Calculated properties

CaInF5 in C2/c by G0W0@r2SCAN (with r2SCAN's spin-orbit coupling added) → calculated minimum direct band gap (G0W0+SOC) 8.71 eV, calculated G0W0+SOC direct–fundamental gap difference 0.00 eV
POBr2F in P21/c by G0W0@r2SCAN (with r2SCAN's spin-orbit coupling added) → calculated minimum direct band gap (G0W0+SOC) 7.68 eV, calculated G0W0+SOC direct–fundamental gap difference 0.09 eV
cubic K3AlF6 in Fm-3m by G0W0@r2SCAN → calculated minimum direct band gap (G0W0+SOC) 11.44 eV, calculated G0W0+SOC direct–fundamental gap difference 0.00 eV
cubic Sr6ZrO8 in Fm-3m by G0W0@r2SCAN (with r2SCAN's spin-orbit coupling added) → calculated minimum direct band gap (G0W0+SOC) 6.00 eV, calculated G0W0+SOC direct–fundamental gap difference 0.00 eV
Pb4Te3Se in P2/c by G0W0@r2SCAN (with r2SCAN's spin-orbit coupling added) → calculated minimum direct band gap (G0W0+SOC) 0.31 eV, calculated G0W0+SOC direct–fundamental gap difference 0.00 eV
monoclinic HgNO3 in P2_1 by G0W0@r2SCAN (with r2SCAN's spin-orbit coupling added) → calculated minimum direct band gap (G0W0+SOC) 5.22 eV, calculated G0W0+SOC direct–fundamental gap difference 0.00 eV
trigonal ZrP2O6F2 in P-3m1 by G0W0@r2SCAN (with r2SCAN's spin-orbit coupling added) → calculated minimum direct band gap (G0W0+SOC) 7.75 eV, calculated G0W0+SOC direct–fundamental gap difference 0.00 eV
monoclinic ThTe2Br2 in C2/m by G0W0@r2SCAN (with r2SCAN's spin-orbit coupling added) → calculated minimum direct band gap (G0W0+SOC) 1.26 eV, calculated G0W0+SOC direct–fundamental gap difference 0.24 eV